zinc pyroarsenate (Zn$_{2}$As$_{2}$O$_{7}$) (C2/c), small electron polaron by r²SCAN => polaron binding energy 0.11 eV, depth of the level below the bottom of the conduction band 2.25 eV, structural distortion energy ΔE$_{dist}$ 2.14 eV
Ba$_{2}$(BO$_{3}$)Br (P-3m1), small electron polaron by r²SCAN (remark: no self-trapped carrier was found) => polaron binding energy 0.00 eV
K$_{2}$Zn(H$_{2}$P$_{2}$O$_{7}$)$_{2}$·2H$_{2}$O (P-1), self-trapped hole (STH) by r²SCAN => polaron binding energy 1.34 eV, energy level above the valence band maximum 3.12 eV, structural distortion energy ΔE$_{dist}$ 1.78 eV
β-Sr2SiO4 (P21/c), self-trapped hole by r²SCAN => polaron binding energy 1.06 eV, energy level above the valence band maximum 2.66 eV, structural distortion energy ΔE$_{dist}$ 1.60 eV